First-principles data

- YNbO₄(010) surface (P2/c), 5.4 Å film: DFT (PBEsol) electron affinity 3.09 eV